Computed values

| Formula | Space group | System | observed | Functional | Remark | Result |
|---|---|---|---|---|---|---|
| (0001) trigonal Ru2Al3 surface | P-3m1, #164 | - | - | DFT (r2SCAN) | - | γ_surf 1.93 J/m² |
| tetragonal NdMg4Ga2 | P42/mnm, #136 | - | - | r2SCAN, with independent particles | - | extinction coefficient k of the film at 365 nm 3.25; film RI at 365 nm 1.90 |
| rhombohedral V3MoO6 | R3, #146 | element: V | - | PBEsol+U+V (U and V by linear response) | - | maximum local magnetic moment (PBEsol+U+V) 1.55 μB |
| As4S5 | P21 | - | - | hybrid DFT (HSE06) | - | calculated smallest direct band-gap energy E_g,dir 2.61 eV |
| rhombohedral Sb4Te2S | R-3m, #166 | - | - | r2SCAN+rVV10 | - | visible light transmission (VLT) at 10 nm film thickness 9 %; −ε′/ε″ (633 nm) 0.00; reflectance (633 nm) 59 %; polarization-dependent reflectance difference (633 nm) 5 points; mean interband contribution to Im ε between 800 and 2500 nm 20.0; ⟨σ_abs⟩/V over the 700–1350 nm band for a small sphere in H₂O 2.0 μm² per μm³ |
| B2 ScAu | - | - | - | DFT (r2SCAN) | - | incompressibility 117 GPa |
| (112) orthorhombic HfNbAs surface | Pnma, #62 | - | - | DFT (r2SCAN) | - | work function φ 3.89 eV |
| pyrochlore erbium stannate | - | - | - | DFT (r2SCAN) | - | density 8.24 g cm⁻³; signed distance to the hull of all other phases (positive above) -45 meV/atom |
| Sr2PbO4-type cadmium orthostannate | - | - | - | r2SCANh, of the electrons alone, at long wavelengths | - | refractive index anisotropy (Δn) 0.023; refractive index (RI) 2.095 |
| La2MgTiO6 | P21/c | - | - | hybrid DFT (HSE06) | - | magnetic moment per atom 0.00 μ_B/atom |
| (130) orthorhombic Zr4GaC2 surface | Cmcm, #63 | - | - | DFT (r2SCAN) | - | work function φ 3.72 eV |
| cubic NaLiMgGe | F-43m, #216 | - | - | r2SCAN+rVV10 | - | incompressibility 40 GPa |
| Zr3In | Pm-3m | - | - | r2SCAN, for the best-conducting or the mean polarisation | above a zero of ε1 at 0.60 eV that is too damped to count | E_pl of the lowest plasmon mode (best-conducting or average polarization) 15.84 eV |
| CdSiAsP | I212121 | - | - | perturbation theory (r2SCAN) | - | ion-clamped dielectric constant passed to AMSET 10.4 |
| orthorhombic copper(I) tetrathiophosphate | Pmn21, #31 | - | highest zone-centre phonon 539 cm⁻¹ (298 K, A' mode, IR and Raman) | DFT (r2SCAN) | without LO-TO splitting | highest-frequency Γ mode without LO–TO splitting 499 cm^-1 |
| (001) CaFe2O4-type BaLa2O4 surface | - | - | - | r2SCAN+rVV10 | - | γ_surf 0.83 J/m² |